First-principles data

When acetylacetone (enol) adsorbed on fluorinated rutile GeO2(110), with 5.6 terminal F and 5.6 bridging F per nm² (adsorbed as the whole molecule, 0.93 per square nanometre) is calculated with r²SCAN+rVV10 (remark: the gap nearly closes, so it's sensitive to the cell and method), the shortest non-bonded adsorbate H to surface F distance is 2.36 Å.